DFT results

Crystal  Symmetry  Case  Functional  Remark  Result
bare Ru(0001)  -  band of the C-H stretch of CH3 bonded to C (the higher in wavenumber of 2 such; 2 modes per cell) at the reacting site after the step SiH3(NiPr2) → SiH3* + NiPr2*, 1.0 nm² cell  rev-vdW-DF2  such values missed their lab check in r2SCAN+rVV10; the product may have lower forms  harmonic freq. (intensity-weighted avg.) 2963 cm^-1
hydroxylated α-Al2O3(0001), with 15.3 bridging OH per nm²  -  band of the O-H stretch of weakly hydrogen-bonded OH bonded to two Al (the lower in wavenumber of 2 such; one mode per cell) at the reacting site before the step O-SiMe3* + TiCl4 → O-TiCl3* + SiMe3Cl (earlier: SiMe3(NMe2) binds at O-H and loses NMe2 as HNMe2), 1.4 nm² cell  r2SCAN+rVV10  such values missed their lab check in r2SCAN+rVV10  harmonic frequency 3853 cm^-1; harmonic frequency ω of the deuterated analog (D for H) 2803 cm^-1
bare monoclinic ZrO2(-111)  -  band of the symmetric Si-C stretch of CH3 bonded to Si (one mode per cell) at the reacting site after the step SiMe3(NMe2) → SiMe3* + NMe2*, 1.3 nm² cell  rev-vdW-DF2  such values missed their lab check in r2SCAN+rVV10; the product may have lower forms  harmonic frequency 603 cm^-1
bixbyite In<sub>2</sub>O<sub>3</sub>  -  N incorporated on the O sublattice paired with Ti incorporated on the In sublattice, charge +3, C1 symmetry, further mode above the host's phonon bands: the 2nd highest of 2, largest on an O with 4 In as neighbours  DFT (r2SCAN)  -  harmonic vibrational frequency 647 cm^-1
2H-WSe<sub>2</sub>  -  Cl incorporated on the Se sublattice paired with Cl incorporated on the Se sublattice, 2H polytype, at the measured lattice, charge -1, C2v but nearly D3h symmetry, local vibrational mode: the only one, in a phonon gap  hybrid DFT (HSE06)  its lab check passed, but had no case like this  harmonic vibrational frequency 157 cm^-1
saturated AlN(10-10) with one Al–OH bond per topmost Al and one N–H bond per topmost N  -  band of the Hf-Cl stretch of Cl bonded to Hf (2 modes per cell) at the reacting site after the step O-H* + HfCl4 → O-HfCl3* + HCl, 0.9 nm² cell  DFT (PBEsol)  the product may have lower forms; less sure, as it couples to atoms that were held  harmonic freq. (intensity-weighted avg.) 333 cm^-1
α-cristobalite SiO<sub>2</sub>(101) with a single-silanol density of 4.9 nm⁻²  -  band of the rock of CH3 bonded to Si (mixed with the antisymmetric Si-C stretch of CH3 bonded to Si; the 2nd highest in wavenumber of 3 such; 2 modes per cell) at the reacting site before the step O-SiMe3* + ZrCl4 → O-ZrCl3* + SiMe3Cl (earlier: SiMe3(NMe2) binds at O-H and loses NMe2 as HNMe2), 1.6 nm² cell  DFT (PBEsol)  such values missed their lab check in r2SCAN+rVV10  harmonic freq. (intensity-weighted avg.) 740 cm^-1
CaF2  Fm-3m  interstitial H next to interstitial H, charge 0, D3d symmetry, local vibrational mode: the 3rd highest of 3, mainly a rattling of the whole H2 molecule  DFT (r2SCAN)  -  harmonic vibrational frequency 618 cm^-1; harmonic vibrational frequency of the doubly deuterated defect (both H → D) 465 cm^-1